Simulation summary

compound & symmetry & system & theory & remark & result & experiment \\
\hline
tetragonal Y-Ti-Rh compound Y₂TiRh₃ & P4/mmm & with the lattice vectors of Sc₂TiRh₃ & r²SCAN & - & c-axis resistivity–mean free path product 8.963 10⁻¹⁶ Ω m² & - \\
hexagonal Sr-Mg-Al compound SrMgAl₄ & P6/mmm & - & HSE06 & - & cell volume per atom 22.4 A^3/atom & - \\
orthorhombic Au-Ag-Cu compound AuAgCu & Imm2 & - & LDA & - & cell volume per atom 14.7 A^3/atom & - \\
tellurantimony (Sb₂Te₃) & - & shear strain of +3.6% between the [11̄00] and [112̄0] directions & HSE06+D3(BJ) & doubtful: the gap is so narrow that the bands may be crossed or inverted & calculated minimum direct band gap 0.111 eV & - \\
CuAu-ordered InCuS₂ & P4̄m2 & - & HSE06 & - & hole eff. mass (directional harmonic avg.) 0.370 m₀; Hill shear modulus 27.55 GPa; Young's modulus E in the Hill approximation 72.92 GPa; highest Gamma-point phonon wavenumber of the calculated cell 335.0 cm^-1; ν_VRH 0.324; longitudinal wave velocity of the polycrystalline aggregate 4.753 km/s & InCuS2 (roquesite, I-42d): hole mass = 1.3 m_e (Hall effect) \\
tetragonal Pb₂Fe₂OS₂F₂ & I4/mmm & ε_biax = -2% in the (001) plane & PET-OMat-S (machine-learned potential) & - & lowest optical phonon frequency at Γ (imaginary shown as negative) 39.87 cm^-1 & - \\
tetragonal Zn₄Se₂STe & I4̄2m & - & MACE-MPA-0+D3(BJ) (machine-learned potential) & - & elastic-constant Debye temperature T_D 260.4 K & - \\
4H-SnS₂ & - & shear strain of +5.4% between the [0001] and [11̄00] directions & LDA & - & total energy per atom referenced to zero strain 2.452 meV atom⁻¹; σ_shear 0.570 GPa & - \\
Ba2TlInBr5Cl & P1 & - & MGGAC & doubtful & CBM effective mass 1.46 m₀ & - \\
pyrochlore Lu₂Ti₂O₇ & - & - & r²SCAN & without LO-TO splitting & top zone-centre optical mode 802 cm^-1 & - \\
rhombohedral sodium silver fluoride (NaAgF₂) & R3̄m & - & mTASK & doubtful & hole eff. mass (directional harmonic avg.) 1.454 m₀ & - \\
tetragonal Ta-Ru-Rh compound TaRuRh₂ & P4/mmm & - & MACE-MPA-0 (machine-learned potential) & - & elastic stiffness constant C44 178.0 GPa; ν_VRH 0.280; longitudinal wave velocity of the polycrystalline aggregate 5.932 km/s; transverse wave speed c_T in a polycrystalline solid 3.280 km/s; elastic-constant Debye temperature T_D 442.7 K & - \\
tetragonal Sr-Ca-La-Ni compound SrCa₂LaNi & P4/mmm & - & r2SCAN+SOC & - & cell volume per atom 36.4 A^3/atom & - \\
monoclinic Fr₂Li₃I₄Br & C2/m & - & SOGGA & - & formation energy per atom -1.50 eV atom⁻¹ & - \\
orthorhombic zirconium silicide (Zr₅Si) & Cmmm & - & BEEF-vdW & - & calculated E_g 0.00 eV & - \\
tetragonal Nb-W-Mo compound Nb₃W₄Mo & P4/mmm & - & PET-OMat-S (machine-learned potential) & - & Hill shear modulus 78.85 GPa; Young's modulus E in the Hill approximation 213.1 GPa; elastic stiffness constant C11 382.5 GPa; elastic stiffness constant C12 170.1 GPa; elastic stiffness constant C13 168.4 GPa; elastic stiffness constant C33 375.8 GPa & - \\
PtNi3O6 & R3 & +1% biaxial strain in the (0001) plane & MACE-MPA-0 (machine-learned potential) & without LO-TO splitting & top zone-centre optical mode 553 cm^-1 & - \\
rhombohedral sodium cerium sulfide (NaCeS₂) & R3̄m & - & MACE-MPA-0 (machine-learned potential) & - & lowest optical phonon frequency at Γ (imaginary shown as negative) 110.0 cm^-1 & - \\
rhombohedral yttrium aluminum oxide (YAl₃O₆) & R3̄ & - & r2SCAN+D3(BJ)-ATM & - & CBM effective mass 0.47 m₀ & - \\
cubic TiMo₃CN₃ & Pm3̄m & - & PBEsol & - & calculated E_g 0.00 eV & - \\
hexagonal Ti₆SiSn₂ & P6̄2m & - & HSE06 & - & D(E) averaged from about 0.2 eV below to about 0.2 eV above E_F 0.369 states/eV per atom & - \\
cubic cadmium zirconium oxide (Cd₆ZrO₈) & Fm3̄m & - & PBEsol & - & bulk modulus B_0 125 GPa & - \\
rhombohedral zinc hafnium oxide (ZnHfO₃) & R3c & - & PET-OMAD-S+D3(BJ) (machine-learned potential) & - & Hill shear modulus 69.00 GPa; Young's modulus E in the Hill approximation 184.2 GPa; elastic stiffness constant C11 296.3 GPa; elastic stiffness constant C12 158.6 GPa; elastic stiffness constant C13 132.9 GPa; elastic stiffness constant C33 245.6 GPa & - \\
LaCoNiAs2 & I-4m2 & -1% uniaxial strain along [001] & HSE06 & - & magnetic moment 0.43 Bohr magnetons per atom & - \\
tetragonal WO3 & P4/ncc & +1.5% uniaxial strain along [110] & DSH & - & calculated E_g 2.68 eV & unstrained WO3 (P21/c): band gap = 2.68 eV (bulk) \\
cubic lithium antimonide (Li₃Sb) & Fm3̄m & shear strain of +3.6% between the [110] and [001] directions & HSE06 & without LO-TO splitting & top zone-centre optical mode 365 cm^-1 & - \\
tetragonal mercury zinc tin antimonide (HgZnSn₂Sb₄) & I4̄ & shear strain of +4.5% between the [110] and [001] directions & PBEsol & without LO-TO splitting & top zone-centre optical mode 189 cm^-1 & - \\
orthorhombic Fe-Co-Ni-Pt compound Fe₂Co₂Ni₃Pt & Fmmm & - & PET-OMat-S (machine-learned potential) & - & bulk modulus B_0 187 GPa & - \\
orthorhombic AlInAsBi & Pmm2 & - & HSE06 & - & lowest optical phonon frequency at Γ (imaginary shown as negative) 50.64 cm^-1 & - \\
hexagonal ordered Mg₀.₇₅Zn₀.₂₅O & P6̄m2 & ε_biax = +0.75% in the (0001) plane & LDA & - & cell volume per atom 11.0 A^3/atom & - \\
cubic Ir-Ru compound IrRu & Pm3̄m & - & PBEsol+SOC & - & magnetic moment 0.04 Bohr magnetons per atom & - \\
monoclinic cesium potassium gold phosphide (Cs₃KAu₂P₂) & Pm & - & MS1 & - & formation energy per atom -0.49 eV atom⁻¹ & - \\